{"formula": "Cu2MgSnS4", "sg": "I-4", "xc": "DFT-PBE", "volume [Å³/atom]": 21.2}